- Ti7MoN8 (Immm): DFT (r2SCAN) bulk modulus B_0 300 GPa
- Rh₃Cu (P4/nmm): DFT (r2SCAN) bulk modulus B_0 243 GPa
- FeNi₂ (P2/m): DFT (r2SCAN) bulk modulus B_0 204 GPa
- CaCu₂Si₂ (I4/mmm): DFT (r2SCAN) bulk modulus B_0 101 GPa; vs measured: bulk modulus 93 GPa
- NaNi₂InTe₂ (P6₃/mmc): DFT (r2SCAN) bulk modulus B_0 53 GPa
- Bi₂MgO₅ (Pbca): DFT (r2SCAN) bulk modulus B_0 104 GPa
- Sr₇PbCu₂₄O₃₂ (Pmmm): r2SCAN+U bulk modulus B_0 99 GPa
- Ca₈Cd₇As₆Se₆ (Pm): r2SCAN+rVV10 bulk modulus B_0 54 GPa
- Na₂₆ScNb₇O₃₂ (P1): DFT (r2SCAN) bulk modulus B_0 72 GPa
- CaY4AgAlBi (Fmmm): DFT-PBEsol bulk modulus B_0 56 GPa
- Zr₃Pd₄P₃ (Pnma): DFT (r2SCAN) bulk modulus B_0 179 GPa
- Ta₄Ag₃Al₄C₂ (Pm): DFT (r2SCAN) bulk modulus B_0 151 GPa
- Th₂Hf₃ (Cmcm): DFT (r2SCAN) bulk modulus B_0 73 GPa
- RbNaLu2O4 (P63/mmc): DFT (r2SCAN) bulk modulus B_0 96 GPa
- Co₃Ir₂Ga₄Al₂ (P3̄m1): DFT-PBEsol bulk modulus B_0 191 GPa
- Tb3Pd3Ga8 (Cmcm): DFT (r2SCAN) bulk modulus B_0 102 GPa
- tetragonal GeAs: DFT (r2SCAN) bulk modulus B_0 72 GPa
- Na₂Ba(O₂)(SO₄) (Cmc2₁): r2SCAN+rVV10 bulk modulus B_0 42 GPa
- ThHf₂N₄ (Cmcm): DFT (r2SCAN) bulk modulus B_0 222 GPa
- Ca₃Mg₃Al₁₀Te₂₀ (R3): DFT (r2SCAN) bulk modulus B_0 22 GPa
- Mg₂Cd₃SiO₄(PO₄)₂ (I4₁/acd): r2SCAN+rVV10 bulk modulus B_0 150 GPa
- LiTiO₂ (I4₁/amd): DFT (r2SCAN) bulk modulus B_0 174 GPa
- W₃Tc₇CoSi₅ (R3m): DFT (r2SCAN) bulk modulus B_0 281 GPa
- Bi2MgO6 (P42/mnm): DFT (r2SCAN) bulk modulus B_0 142 GPa
- Ta₂Re₃Si (P6₃/mmc): DFT (r2SCAN) bulk modulus B_0 301 GPa
- Ba₆V₁₂O₃₅(O₂) (P1): DFT (r2SCAN) bulk modulus B_0 55 GPa
- Ca₂ZrO₄ (Pmc2₁): DFT (r2SCAN) bulk modulus B_0 122 GPa
- SrPb₅Be₂₄Hf₆O₄₂ (P31m): DFT (r2SCAN) bulk modulus B_0 198 GPa
- Sc5PdGe2 (Cmcm): DFT (r2SCAN) bulk modulus B_0 89 GPa
- Zn2AlSiPSe4 (C2221): DFT (r2SCAN) bulk modulus B_0 54 GPa
- Li₄Ho₃ScTe₈ (R3̄m): r2SCAN+rVV10 bulk modulus B_0 38 GPa
- LiCu₄O₅ (I4/m): DFT-PBEsol bulk modulus B_0 162 GPa